Simulation summary

[DFT-r2SCAN] tetragonal ZnGa₂GeN₄ (space group I4̄2m, no. 121): shear modulus = 108 GPa, Young's modulus = 273 GPa
[DFT-r2SCAN] Zn2SiO4-III (space group Pnma): shear modulus = 38 GPa, Young's modulus = 99 GPa
[r2SCAN+rVV10] KMgSb (space group P4/nmm): shear modulus = 16 GPa, Young's modulus = 41 GPa
[DFT-r2SCAN] Ta4CrSi3 (space group I4/mcm): shear modulus = 139 GPa, Young's modulus = 344 GPa
[DFT-r2SCAN] tetragonal AgCu₈Be₄AuSi₄B₂S₂₀ (space group I4̄, no. 82): shear modulus = 45 GPa, Young's modulus = 116 GPa
[r2SCAN+rVV10] La3Au3Bi4 (space group I-43d): shear modulus = 39 GPa, Young's modulus = 99 GPa
[DFT-r2SCAN] monoclinic HgZn₂Sb₃ (space group P2₁/c, no. 14): shear modulus = 24 GPa, Young's modulus = 62 GPa
[DFT-r2SCAN] hexagonal NbNi₂Zn (space group P6₃/mmc, no. 194): shear modulus = 65 GPa, Young's modulus = 176 GPa